Simulation summary

InGaBSb3 [Cc] by PBEsol → electron effective mass 0.25 electron masses
Cs2ZnSnTe4 [I-42m] by vdW-DF-C09 → electron effective mass 0.32 electron masses
Ba4TeSe3 [R-3m] by r2SCAN → electron effective mass 0.41 electron masses
AuLiCuPSe4 [I-4] by PBEsol → electron effective mass 0.09 electron masses
Fe1 I1 Na1 O6 [P312] by SCAN → electron effective mass 2.59 electron masses
Cd1 Cu2 S4 Si1 [I-42m] by AK13 → electron effective mass 0.34 electron masses
CuGaC4PN3 [R3m] by GAM (remark: doubtful) → electron effective mass 2.03 electron masses
ordered MgSe0.5Te0.5 [P4/mmm] by LDA → electron effective mass 0.23 electron masses
Cd1 Ge1 K2 O4 [I-4] by PBEsol → electron effective mass 0.39 electron masses
ordered Cd0.5Mg0.25Zn0.25S0.5Se0.5 [Pm] by AM05 → electron effective mass 0.13 electron masses
Cu1 S3 Sc1 Sn1 [Cmc21] by PBEsol (remark: doubtful) → electron effective mass 0.75 electron masses
Au1 In1 Te2 [I-42m] by LDA → electron effective mass 0.22 electron masses
Ca2 F6 Mg1 [I4/mmm] by r2SCAN → electron effective mass 0.62 electron masses
In1 Mo2 O8 Sc1 [P-3m1] by r2SCAN (remark: doubtful) → electron effective mass 1.40 electron masses
ordered CuGa0.5Al0.5Te2 [I-4] by PBEsol (remark: doubtful) → electron effective mass 0.20 electron masses
Be4 O1 Se3 [P-43m] by r2SCAN → electron effective mass 0.39 electron masses